Computed values

At the r2SCAN+rVV10 level, the reaction Mo(PhEt)2 → C16H19Mo* + H* (by C-H scission; Mo(PhEt)2 = bis(ethylbenzene)molybdenum) at a full inhibitor layer of butanethiol (bound by BuSH → C4H9* + S* + ½ H2; 2.7 per nm²), less one molecule per cell, on bare W(110) (1.48 nm² cell) shows an atoms-in-molecules (AIM) charge of the reacting W atom at the transition state of 0.26 e, an atoms-in-molecules (AIM) charge of the reacting C atom at the transition state of -0.31 e and an atoms-in-molecules (AIM) charge of the reacting H atom at the transition state of -0.09 e.